1. monoclinic ordered In₀.₁₂₅Al₀.₈₇₅N (Cm, #8), Ar interstitial (Arᵢ), an ordered alloy: HSE (remark: the carriers may be the host's own; a lower state may be missing; the host's gap may be too narrow; this method missed its lab check) transition level above valence band (+2/+1) 0.59 eV, transition level below conduction band (+2/+1) 3.96 eV, transition level above valence band (+1/0) 2.03 eV, transition level below conduction band (+1/0) 2.52 eV